Computed values

We ran DD-RSH-CAM on a ruthenium-on-zinc substitution (Ru_Zn) in ordered Mg0.5Zn0.5Se (space group P-4m2) (ordered phase of the alloy) and found that its distance from the Ru atom to its nearest neighbour, Se (charge -1) is 2.57 Å and its displacement of the Ru atom from the lattice site (charge -1) is 0.00 Å.
When Ru on Zn's site in MgZn3Se4 (space group P-43m) (an ordered alloy) is calculated with DD-RSH-CAM, the distance from the Ru atom to its nearest neighbour, Se (charge -1) is 2.55 Å and the displacement of the Ru atom from the lattice site (charge -1) is 0.00 Å.